Computed values

Calculations on the aqueous cleavage of the Si-O bond of Si(OSiH3)2(OH)-OSiH3 (a cluster model of SiO2) by HF with acetic acid (3 further explicit waters, etchant at 1 mol/L, its parts already together, associative path) with r2SCAN-D4/SMD//B3LYP-D4 (remark: this method missed its lab check; the change with temperature is unreliable) yield a log10 of the Eyring rate per bond in s⁻¹ (80 °C, 1 mol/L of preassociated etchant) of 4.7. With PBE0-D3(BJ)/SMD//B3LYP-D4, we obtain for the wet chemical oxidation of the Ga-P bond in GaP (cluster model GaCl₂(H₂O)-PH₂) by aqueous Br₂ (3 further explicit waters, etchant at 1 mol/L, multistep oxidation) (remark: this method missed its lab check; the change with temperature is unreliable; the metal has fewer neighbors than in many solids, so may react far more easily than its film; the metal may hold too few waters; ωB97M-V's barriers on metals are below measured ones) a log10 of the Eyring rate per bond in s⁻¹ (80 °C, 1 mol/L of etchant) of 9.5. Calculations on the oxidation of the Ge–H bond in the Ge cluster model GeH(GeH₃)F-H by H₂O₂ in aqueous solution (3 further explicit waters, etchant at 1 mol/L, multistep oxidation) with LC-ωPBE-D3(BJ)/SMD//B3LYP-D4 (remark: this method missed its lab check; the change with temperature is unreliable; ωB97M-V's barriers for Ge and SiGe are far above those from measured etch rates) yield a log10 of the Eyring rate per bond in s⁻¹ (80 °C, 1 mol/L of etchant) of -12.9. With LC-ωPBE-D3(BJ)/SMD//B3LYP-D4, we obtain for the aqueous Si–O cleavage reaction between NH₂OH (reacting at its O site) and Si(OH)F₂-OSiH₃ (a molecular model of SiO₂) (3 further explicit waters, etchant at 1 mol/L, associative path) (remark: this method missed its lab check; the change with temperature is unreliable) a log10 of the Eyring rate per bond in s⁻¹ (80 °C, 1 mol/L of etchant) of 3.2. Calculations on the Si(NHSiH₃)(NH₂)₂-NH₂ + H₃O⁺ acid hydrolysis reaction in water (Si–N cleavage, silicon nitride cluster model) (3 further explicit waters, etchant at 1 mol/L, associative path) with r2SCAN-D4/SMD//B3LYP-D4 (remark: this method missed its lab check; the change with temperature is unreliable; ωB97M-V's Si-N barriers are far below those from measured etch rates) yield a log10 of the Eyring rate per bond in s⁻¹ (80 °C, 1 mol/L of etchant) of 8.8 and a log10 of the Eyring rate per bond in s⁻¹ (160 °C, 1 mol/L of etchant) of 9.8. Calculations on the aqueous cleavage of the Sn-O bond of Sn(OH)3-OZn(OH)(H2O)2 (a cluster model of an oxide of In, Ga, Zn or Sn, such as IGZO or ITO) by HCl (3 further explicit waters, etchant at 1 mol/L, its parts already together, a path on which the metal first binds the new group) with r2SCAN-D4/SMD//B3LYP-D4 (remark: this method missed its lab check; the change with temperature is unreliable; the metal has fewer neighbors than in many solids, so may react far more easily than its film; the metal may hold too few waters; ωB97M-V's barriers on metals are below measured ones; forms with a further bridge, which can be much lower, were left out) yield a log10 of the Eyring rate per bond in s⁻¹ (80 °C, 1 mol/L of preassociated etchant) of 3.6. Calculations on the aqueous cleavage of the Ge-Si bond of GeH3-SiH3 (a cluster model of SiGe) by HF2⁻ (3 further explicit waters, etchant at 1 mol/L, direct path with no adduct) with PBE0-D3(BJ)/SMD//B3LYP-D4 (remark: this method missed its lab check; the change with temperature is unreliable; ωB97M-V's barriers for Ge and SiGe are far above those from measured etch rates) yield a log10 of the Eyring rate per bond in s⁻¹ (80 °C, 1 mol/L of etchant) of -12.6. With DLPNO-CCSD(T)/CBS//B3LYP-D4 plus ωB97M-V/SMD solvation, we obtain for the aqueous hydrolysis of the silicon model compound Si(OH)₃-SiH₂OH at the Si-Si bond (3 further explicit waters, in pure water, associative path) (remark: this method missed its lab check; the change with temperature is unreliable) a log10 of the Eyring rate per bond in s⁻¹ (80 °C, in pure water) of -6.8 and a log10 of the Eyring rate per bond in s⁻¹ (160 °C, in pure water) of -5.0. With LC-ωPBE-D3(BJ)/SMD//B3LYP-D4, we obtain for F⁻-induced Si–N scission of Si(OSiH₃)₂(NH₂)-NHSiH₃ (SiON cluster model) in water (3 further explicit waters, etchant at 1 mol/L, associative path) (remark: this method missed its lab check; the change with temperature is unreliable; ωB97M-V's Si-N barriers are far below those from measured etch rates) a log10 of the Eyring rate per bond in s⁻¹ (80 °C, 1 mol/L of etchant) of -2.3. With r2SCAN-D4/SMD//B3LYP-D4, we obtain for the attack of HF₂⁻ on Si(CH₂SiH₃)F₂-CH₂SiH₃ (a cluster representing SiC or SiCO) with Si–C cleavage in water (3 further explicit waters, etchant at 1 mol/L, associative path) (remark: this method missed its lab check; the change with temperature is unreliable) a log10 of the Eyring rate per bond in s⁻¹ (80 °C, 1 mol/L of etchant) of -7.3. With PBE0-D3(BJ)/SMD//B3LYP-D4, we obtain for the aqueous cleavage of the Ge-Si bond of GeH(SiH3)(OH)-SiH3 (a cluster model of SiGe) by HF2⁻ (3 further explicit waters, etchant at 1 mol/L, direct path with no adduct) (remark: this method missed its lab check; the change with temperature is unreliable; ωB97M-V's barriers for Ge and SiGe are far above those from measured etch rates) a log10 of the Eyring rate per bond in s⁻¹ (80 °C, 1 mol/L of etchant) of -9.8. With DLPNO-CCSD(T)/CBS//B3LYP-D4 plus ωB97M-V/SMD solvation, we obtain for the aqueous cleavage of the Si-N bond of Si(NH2)2F-NH2 (a cluster model of silicon nitride) by HF (3 further explicit waters, etchant at 1 mol/L, associative path) (remark: this method missed its lab check; the change with temperature is unreliable; ωB97M-V's Si-N barriers are far below those from measured etch rates) a log10 of the Eyring rate per bond in s⁻¹ (80 °C, 1 mol/L of etchant) of 7.8. Calculations on the cleavage of the V–O bond by H₃PO₄ in water for the VO(OH)₂-OVO(OH)₂ cluster model of V₂O₅ (3 further explicit waters, etchant at 1 mol/L, a path on which the metal first binds the new group) with ωB97M-V/C-PCM//B3LYP-D4 (remark: this method missed its lab check; the change with temperature is unreliable; the metal has fewer neighbors than in many solids, so may react far more easily than its film; the metal may hold too few waters; ωB97M-V's barriers on metals are below measured ones; forms with a further bridge, which can be much lower, were left out) yield a log10 of the Eyring rate per bond in s⁻¹ (80 °C, 1 mol/L of etchant) of 3.0 and a log10 of the Eyring rate per bond in s⁻¹ (160 °C, 1 mol/L of etchant) of 2.6. With r2SCAN-D4/SMD//B3LYP-D4, we obtain for Ge-H scission by HF₂⁻ (aq., GeH₂(SiH₃)-H cluster for SiGe) (3 further explicit waters, etchant at 1 mol/L, direct path with no adduct) (remark: this method missed its lab check; the change with temperature is unreliable; ωB97M-V's barriers for Ge and SiGe are far above those from measured etch rates) a log10 of the Eyring rate per bond in s⁻¹ (80 °C, 1 mol/L of etchant) of -5.8. Calculations on the aqueous cleavage of the In-N bond of [In(OH)3-NH2]⁻ (a cluster model of InN in an alkali) by F⁻ (3 further explicit waters, etchant at 1 mol/L, a path on which the metal first binds the new group) with r2SCAN-D4/SMD//B3LYP-D4 (remark: this method missed its lab check; the change with temperature is unreliable; continuum solvation is poor at so high a charge; the metal has fewer neighbors than in many solids, so may react far more easily than its film; the metal may hold too few waters; ωB97M-V's barriers on metals are below measured ones) yield a log10 of the Eyring rate per bond in s⁻¹ (80 °C, 1 mol/L of etchant) of 8.8. With PBE0-D3(BJ)/SMD//B3LYP-D4, we obtain for the cleavage of the Sc–N bond by HF in water for the Sc(OH)₂(H₂O)-NHSc(OH)₂(H₂O) cluster model of ScN (3 further explicit waters, etchant at 1 mol/L, a path on which the metal first binds the new group) (remark: this method missed its lab check; the change with temperature is unreliable; the metal has fewer neighbors than in many solids, so may react far more easily than its film; the metal may hold too few waters; ωB97M-V's barriers on metals are below measured ones; forms with a further bridge, which can be much lower, were left out) a log10 of the Eyring rate per bond in s⁻¹ (80 °C, 1 mol/L of etchant) of 5.0. With r2SCAN-D4/SMD//B3LYP-D4, we obtain for Si–O bond breaking mediated by two HF in the SiO₂ model compound Si(OH)₂F-OSiH₃ in water (3 further explicit waters, etchant at 1 mol/L, its parts already together, associative path) (remark: this method missed its lab check; the change with temperature is unreliable) a log10 of the Eyring rate per bond in s⁻¹ (80 °C, 1 mol/L of preassociated etchant) of 5.3. Calculations on the oxidative attack of aqueous H₂O₂ on the Si–C bond of the SiF₃-CH₃ cluster used to model a low-κ organosilicate (3 further explicit waters, etchant at 1 mol/L, multistep oxidation) with PBE0-D3(BJ)/SMD//B3LYP-D4 (remark: this method missed its lab check; the change with temperature is unreliable) yield a log10 of the Eyring rate per bond in s⁻¹ (80 °C, 1 mol/L of etchant) of -6.7. With ωB97M-V/C-PCM//B3LYP-D4, we obtain for the cleavage of the Ga–P bond by HF in water for the Ga(OH)₂(H₂O)-PH₂ cluster model of GaP (6 further explicit waters, etchant at 1 mol/L, a path on which the metal first binds the new group) (remark: this method missed its lab check; the change with temperature is unreliable; the metal has fewer neighbors than in many solids, so may react far more easily than its film; the metal may hold too few waters; ωB97M-V's barriers on metals are below measured ones) a log10 of the Eyring rate per bond in s⁻¹ (80 °C, 1 mol/L of etchant) of 1.4. Calculations on the aqueous cleavage of the Al-O bond of Al(OH)2(H2O)-OSi(OH)3 (a cluster model of a silicate of Al) by HCl (3 further explicit waters, etchant at 1 mol/L, its parts already together, a path on which the metal first binds the new group) with DLPNO-CCSD(T)/CBS//B3LYP-D4 plus ωB97M-V/SMD solvation (remark: this method missed its lab check; the change with temperature is unreliable; the metal has fewer neighbors than in many solids, so may react far more easily than its film; the metal may hold too few waters; ωB97M-V's barriers on metals are below measured ones; forms with a further bridge, which can be much lower, were left out) yield a log10 of the Eyring rate per bond in s⁻¹ (80 °C, 1 mol/L of preassociated etchant) of 5.4. With r2SCAN-D4/SMD//B3LYP-D4, we obtain for the aqueous etch step in which H₃PO₄ breaks the Si-O bond of the Hf-silicate cluster Si(OH)₃-OHf(OH)₃ (3 further explicit waters, etchant at 1 mol/L, associative path) (remark: this method missed its lab check; the change with temperature is unreliable; the metal has fewer neighbors than in many solids, so may react far more easily than its film; the metal may hold too few waters; forms with a further bridge, which can be much lower, were left out) a log10 of the Eyring rate per bond in s⁻¹ (80 °C, 1 mol/L of etchant) of 3.2 and a log10 of the Eyring rate per bond in s⁻¹ (160 °C, 1 mol/L of etchant) of 5.2. With PBE0-D3(BJ)/SMD//B3LYP-D4, we obtain for the aqueous cleavage of the Si-O bond of Si(OH)2F-OSi(OH)3 (a cluster model of SiO2) by OH⁻ (3 further explicit waters, etchant at 1 mol/L, associative path) (remark: this method missed its lab check; the change with temperature is unreliable) a log10 of the Eyring rate per bond in s⁻¹ (80 °C, 1 mol/L of etchant) of 6.2. Calculations on the cleavage of the Si–N bond of the silicon nitride cluster model Si(NH₂)F₂-N(SiH₃)₂ by H₃PO₄ in aqueous solution (3 further explicit waters, etchant at 1 mol/L, associative path) with r2SCAN-D4/SMD//B3LYP-D4 (remark: this method missed its lab check; the change with temperature is unreliable; ωB97M-V's Si-N barriers are far below those from measured etch rates) yield a log10 of the Eyring rate per bond in s⁻¹ (80 °C, 1 mol/L of etchant) of 6.3 and a log10 of the Eyring rate per bond in s⁻¹ (160 °C, 1 mol/L of etchant) of 5.4. With ωB97M-V/C-PCM//B3LYP-D4, we obtain for the aqueous cleavage of the Si-H bond of Si(OH)-H on an edge of a ten-atom cage cut from silicon and capped with H, as on a (100) face (a cluster model of silicon) by HF (3 further explicit waters, etchant at 1 mol/L, associative path) (remark: this method missed its lab check; the change with temperature is unreliable) a log10 of the Eyring rate per bond in s⁻¹ (80 °C, 1 mol/L of etchant) of 0.7. Calculations on HF-mediated B–F bond scission of [B(OH)F₂-F]⁻ by water in aqueous medium (3 further explicit waters, etchant at 1 mol/L, dissociative path) with ωB97M-V/C-PCM//B3LYP-D4 (remark: this method missed its lab check; the change with temperature is unreliable; rough, as its top isn't a saddle) yield a log10 of the Eyring rate per bond in s⁻¹ (80 °C, 1 mol/L of etchant) of -0.7. With r2SCAN-D4/SMD//B3LYP-D4, we obtain for the aqueous cleavage of the Ge-Ge bond of GeH(GeH3)2-GeH3 (a cluster model of germanium) by F⁻ (3 further explicit waters, etchant at 1 mol/L, direct path with no adduct) (remark: this method missed its lab check; the change with temperature is unreliable; ωB97M-V's barriers for Ge and SiGe are far above those from measured etch rates) a log10 of the Eyring rate per bond in s⁻¹ (80 °C, 1 mol/L of etchant) of -10.7. With ωB97M-V/C-PCM//B3LYP-D4, we obtain for the Si etch reaction in which OH⁻(aq) accompanied by N(CH₃)₄⁺(aq) cleaves the Si-Si bond of the model cluster Si(OH)₃-SiH₃ (3 further explicit waters, etchant at 1 mol/L, its parts already together, associative path) (remark: this method missed its lab check; the change with temperature is unreliable) a log10 of the Eyring rate per bond in s⁻¹ (80 °C, 1 mol/L of preassociated etchant) of 4.7. With ωB97M-V/C-PCM//B3LYP-D4, we obtain for OH⁻-mediated In–O bond cleavage in the In(OH)₂(H₂O)-OSi(OH)₃ cluster model of indium silicate in aqueous solution (3 further explicit waters, etchant at 1 mol/L, hydrolysis) (remark: this method missed its lab check; the change with temperature is unreliable; the metal has fewer neighbors than in many solids, so may react far more easily than its film; the metal may hold too few waters; ωB97M-V's barriers on metals are below measured ones; forms with a further bridge, which can be much lower, were left out) a log10 of the Eyring rate per bond in s⁻¹ (80 °C, 1 mol/L of etchant) of 9.1. With ωB97M-V/C-PCM//B3LYP-D4, we obtain for the wet chemical oxidation of the Si-Si bond in silicon (cluster model SiHF₂-SiH₃) by aqueous HO₂⁻ (3 further explicit waters, etchant at 1 mol/L, multistep oxidation) (remark: this method missed its lab check; the change with temperature is unreliable; another path, with a much lower barrier, may be taken instead) a log10 of the Eyring rate per bond in s⁻¹ (80 °C, 1 mol/L of etchant) of 6.9. With ωB97M-V/C-PCM//B3LYP-D4, we obtain for Si–Si hydrolysis of Si(SiH₃)₂(OH)-SiH₃ (silicon cluster model, aqueous, NH₃-assisted) (3 further explicit waters, etchant at 1 mol/L, associative path) (remark: this method missed its lab check; the change with temperature is unreliable; rough, as its top isn't a saddle) a log10 of the Eyring rate per bond in s⁻¹ (80 °C, 1 mol/L of etchant) of 0.2. Calculations on the aqueous oxidation of the Si-H bond of Si(OSiH3)3-H (a cluster model of silicon's native oxide) by HOCl (3 further explicit waters, etchant at 1 mol/L, multistep oxidation) with PBE0-D3(BJ)/SMD//B3LYP-D4 (remark: this method missed its lab check; the change with temperature is unreliable) yield a log10 of the Eyring rate per bond in s⁻¹ (80 °C, 1 mol/L of etchant) of -3.9. With PBE0-D3(BJ)/SMD//B3LYP-D4, we obtain for the aqueous cleavage of the Si-N bond of Si(NH2)-NH at a corner of the cage Si4(NH)6, whose other corners bear H (a cluster model of silicon nitride) by H3PO4 (3 further explicit waters, etchant at 1 mol/L, direct path with no adduct) (remark: this method missed its lab check; the change with temperature is unreliable; ωB97M-V's Si-N barriers are far below those from measured etch rates) a log10 of the Eyring rate per bond in s⁻¹ (80 °C, 1 mol/L of etchant) of 9.3 and a log10 of the Eyring rate per bond in s⁻¹ (160 °C, 1 mol/L of etchant) of 9.1.